DFT results

With PBEsol, we obtain for a (100)-oriented rutile-type RuO2 surface (11.2 Å slab) a work function of 5.7 eV. Experimentally, RuO2 (P42/mnm) has a work function of 4.9 eV.